compound & symmetry & case & method & remark & result & lab value \\
\hline
CaMg$_2$As$_2$ & P-3m1 & neutral H interstitial defect, supercell size: 30 atoms & GGA-PBE & doubtful: the moment doesn't fit the electron count, so bands are partly filled on this k-mesh & net μ$_{spin}$ per cell 0.892 Bohr magnetons; highest spin moment of any atom 0.099 Bohr magnetons & - \\
HfSnTi2O8 & C2 & - & GGA-PBE & - & density ρ 6.563 g/cc; average nearest-neighbor distance 1.903 angstrom; average distance from Sn to its 8 nearest neighbors 2.232 angstrom & - \\
zinc metasilicate (ZnSiO$_3$) & R32 & neutral Si-site vacancy, 40-atom supercell, referenced to the pure elements & PBE+D3(BJ) & doubtful: it includes the strain energy of another functional's geometry & energy of formation 11.16 eV & - \\
Ga$_7$As$_4$Sb$_3$ & R3 & Se-for-As substitution (site 2 of 2), substituted fraction x = 1/8 & GGA-PBEsol & doubtful: it includes the strain energy of another functional's geometry & substitutional energy -0.15 eV & - \\
GaAlNAs & P3m1 & neutral Ga-site vacancy (4-fold site), supercell size: 32 atoms & GGA-PBE & - & density of states within about 0.4 eV of the Fermi energy 0.141 states/eV per atom & - \\
Sn2Pb6Se5S3 & Pm & - & GGA-PBEsol & - & average distance from S to its 6 nearest neighbors 2.953 angstrom & - \\
BC8 carbon & - & substitutional Ga, substituted fraction x = 1/32 & SevenNet-0 (machine-learned potential) & - & substitutional energy 4.65 eV & - \\
rutile stannic oxide (100) & - & d$_{slab}$ = 4.8 Å & DFT-LDA & - & conduction band minimum below the vacuum level 6.55 eV & SnO2 (P42/mnm): electron affinity = 4.3 eV \\
Mg$_4$ZnS$_5$ & C2/m & neutral Mg-site vacancy (site 1 of 2), 30-atom supercell, referenced to the pure elements & PET-OMat-S (machine-learned potential) & - & energy of formation 4.98 eV & - \\
HfSiO4 & I-4m2 & (100) surface, 3.7 Å film & GGA-PBE & - & conduction band minimum below the vacuum level 3.61 eV & - \\
rock salt lanthanum arsenide (110) & - & d$_{slab}$ = 10.9 Å & GGA-PBE & - & surface formation energy 1.11 J/m^2 & - \\
LaY$_3$O$_6$ (11-20) & P3m1 & d$_{slab}$ = 3.7 Å & GGA-PBEsol & - & conduction band minimum below the vacuum level 1.62 eV & - \\
Ge$_2$BiSb$_3$Te$_8$ & Pm & freestanding sheet, layer number N = 1 & HSE06@PBE & - & theoretical lowest direct bandgap 0.896 eV & - \\
La$_3$Sn (111) & Pm-3m & d$_{slab}$ = 11.7 Å & LDA (VWN) & - & density of states within about 0.2 eV of the Fermi energy 1.445 states/eV per atom & - \\
ThBiSe & P4/nmm & - & r2SCAN+SOC & - & density of states within about 0.4 eV of the Fermi energy 0.615 states/eV per atom & - \\
HfSnO4 & Cmmm & (100) surface, 6.7 Å film & DFT-LDA & - & surface formation energy 1.09 J/m^2 & - \\
PdNiGe2 & Pmc21 & - & GGA-PBEsol & - & theoretical energy gap 0.00 eV & - \\
Ga$_3$AlPAs$_3$ (010) & Cm & d$_{slab}$ = 9.9 Å & rSCAN & - & theoretical lowest direct bandgap 1.458 eV & - \\
InAl5P6 & P3m1 & C substituting for P (site 3 of 6), 4.17% C & RPBE & doubtful & net μ$_{spin}$ per cell 0.076 Bohr magnetons; highest spin moment of any atom 0.006 Bohr magnetons & - \\
Cd4SeTe3 & R3m & (11-20) surface, 4.6 Å film & GGA-PBE & - & average nearest-neighbor distance 2.724 angstrom; slab thickness d between the centres of the outermost atoms 2.948 angstrom; minimum interatomic distance 2.607 angstrom & - \\
Zr$_2$NbC$_3$ & Immm & - & GGA-PBE & - & density ρ 6.954 g/cc; average nearest-neighbor distance 2.295 angstrom; lattice parameter a 3.271 angstrom; unit-cell parameter b 4.627 angstrom; cell length c 9.825 angstrom; average distance from Zr to its 6 nearest neighbors 2.328 angstrom & - \\
Pb$_3$Cd$_2$Se$_5$ (010) & C2/m & d$_{slab}$ = 12.0 Å & r²SCAN & - & conduction band minimum below the vacuum level 3.54 eV & - \\
β-silicon nitride (0001) & P6$_3$/m & d$_{slab}$ = 7.3 Å & r²SCAN & - & theoretical lowest direct bandgap 2.358 eV & bulk Si3N4 (c (cubic), Fd-3m): band gap = 4.8 eV \\
In$_5$P$_2$As$_3$ & Imm2 & - & GFN1-xTB (tight binding) & - & bulk modulus 58 GPa & - \\